crystal & system & functional & remark & result \\
\hline
a-InGaZnO$_{4}$ with OH coverage of 6.9 nm⁻² & surface O atom (bonded to 2 H and In; donating an H bond to O; 0.2 Å above the adsorbate-free surface's top heavy atom) beside reacted H2S (split into SH (on Zn) and H (on O)), surface coverage 0.86 nm⁻² & HSE06 ΔSCF on r2SCAN+rVV10 geometries & its lab check passed, but had no case like this; one small patch, and a learned potential made the glass; the surface is metastable, as it has a lower form; other products may be lower & BE(O 1s) relative to E$_{vac}$ of the surface prior to adsorption (single-line experimental calibration) 538.41 eV; O 1s chemical shift referenced to the substrate's own O 1s line 3.88 eV \\
SiO$_{2}$(101) (α-cristobalite, single SiOH: 4.9 nm⁻²) & surface O atom (bonded to Si, and to Ti of the adsorbate; 0.1 Å below the adsorbate-free surface's top heavy atom) beside reacted Ti(NEtMe)4 (turned into C12H33N4Ti (with H from the slab, on O)), surface coverage 0.61 nm⁻² & r2SCAN ΔSCF on r2SCAN+rVV10 geometries & its lab check passed, but had no case like this; other products may be lower & BE(O 1s) relative to E$_{vac}$ of the surface prior to adsorption (single-line experimental calibration) 535.67 eV; O 1s chemical shift referenced to the substrate's own O 1s line -2.30 eV; ΔBE_initial(O 1s) vs. substrate peak -1.37 eV; ΔBE_final(O 1s) vs. substrate peak -0.93 eV \\
a-Al$_{2}$O$_{3}$ with OH coverage of 7.2 nm⁻² & O atom (bonded to O and Al of the surface) of reacted atomic O (turned into HO2 (with OH from the slab, on Al)), surface coverage 0.90 nm⁻² & PBEsol ΔSCF on r2SCAN+rVV10 geometries & one small patch, and a learned potential made the glass; the surface is metastable, as it has a lower form; other products may be lower; less sure, as electrons probably drifted into a level that the hole pulls down & BE(O 1s) relative to E$_{vac}$ of the surface prior to adsorption (single-line experimental calibration) 537.40 eV; O 1s chemical shift referenced to the substrate's own O 1s line 1.36 eV \\
pristine (001) facet of m-HfO$_{2}$ & O atom (in ClMoO2; bonded to Mo, and to Hf of the surface) of reacted MoO2Cl2 (split into ClMoO2 (on Hf and O) and Cl (on Hf)), surface coverage 0.95 nm⁻² & HSE06 ΔSCF on r2SCAN+rVV10 geometries & its lab check passed, but had no case like this; the surface is metastable, as it has a lower form; other products may be lower & BE(O 1s) relative to E$_{vac}$ of the surface prior to adsorption (single-line experimental calibration) 536.28 eV; O 1s chemical shift referenced to the substrate's own O 1s line 0.23 eV \\
metal-insulator-metal stack (monoclinic HfO$_{2}$(010), Mo(110) electrodes, O excess of 5.6 atoms/nm²) & O atom (bonded to 4 Hf at 2.12 to 2.40 Å; 2.2 Å from the defect's centre; 4.0 Å into the monoclinic HfO2(010) from the electrode's outer plane) at an O vacancy (1.9 Å into the monoclinic HfO2(010) from the electrode's outer plane) in a stack & PBEsol ΔSCF on r2SCAN geometries & atoms' shifts narrowly missed their lab check; one small model of the interface; the oxide's binding energies are probably too high & O 1s core-electron binding energy (CEBE) from the Fermi level, with one-line calibration to experiment 531.42 eV \\
TiO$_{2}$(001) (anatase, hydroxylated, terminal OH at 4.7 nm⁻²) & surface O atom (bonded to H and Ti, and to Ti of the adsorbate; donating an H bond to O; 0.2 Å below the adsorbate-free surface's top heavy atom) beside the adsorbed product of the step O-Ti(NMe2)3* + H2O → O-Ti(NMe2)2(OH)* + HNMe2 (earlier: Ti(NMe2)4 binds at O-H and loses NMe2 as HNMe2), surface coverage 0.78 nm⁻² & HSE06 ΔSCF on r2SCAN+rVV10 geometries & its lab check passed, but had no case like this; the real surface's full reconstruction is left out; the product may have lower forms & BE(O 1s) relative to E$_{vac}$ of the surface prior to adsorption (single-line experimental calibration) 536.90 eV; O 1s chemical shift referenced to the substrate's own O 1s line 1.15 eV \\